formula; space group; functional; electron-phonon coupling constant λ; electrons' mean free path at 300 K [nm]
Y2Cu2In; Immm, no. 71; r2SCAN meta-GGA; 0.473; 4.012